With PBE, we obtain for bcc chromium metal (remark: doubtful) an elastic constant C44 of 107.0 GPa, a Poisson's ratio (Hill average) of 0.281, a longitudinal speed of sound in a polycrystal of 7.658 km/s, a transverse speed of sound in a polycrystal of 4.223 km/s and an elastic Debye temperature of 620.6 K. When it is measured, the C44 is 101 GPa (bcc, single crystal, 298 K), the Poisson's ratio is 0.21 (isotropic), the longitudinal speed of sound is 6.65 km/s (polycrystal, 293 K), the transverse speed of sound is 3980 m/s (A2 (bcc), 323 K) and the Debye temperature is 630 K (calorimetric, low-temperature limit).